{"compound": "(100)-oriented LaNiSiN surface", "space_group": "P4/nmm", "system": "7.6 Å film", "method": "PBEsol", "density of states within about 0.2 eV of the Fermi level [states/eV per atom]": 0.588}
{"compound": "CaTi2In2Ga2", "space_group": "Imm2", "method": "PBEsol", "longitudinal speed of sound in a polycrystal [km/s]": 4.847, "transverse speed of sound in a polycrystal [km/s]": 2.768, "elastic Debye temperature [K]": 340.6}
{"compound": "RhPSe", "space_group": "P2_13", "method": "HSE03", "onset of strong absorption (10 per μm) [eV]": 2.201, "reflectance at 589 nm [%]": 47.28, "refractive index at 589 nm": 5.392, "extinction coefficient at 589 nm": 0.229, "refractive index at 193 nm": 1.667, "extinction coefficient at 193 nm": 2.572}
{"compound": "Mn2CoGa", "space_group": "F-43m", "system": "bismuth substituting for gallium, 1 in 8", "method": "MS1", "remark": "doubtful: the run may have ended in a false, metastable or unconverged electronic or spin state", "density of states within about 0.4 eV of the Fermi level [states/eV per atom]": 0.429, "spin polarisation near the Fermi level [%]": 7.98, "net spin moment of the cell [μB]": 66, "largest spin moment on one atom [μB]": 3.639}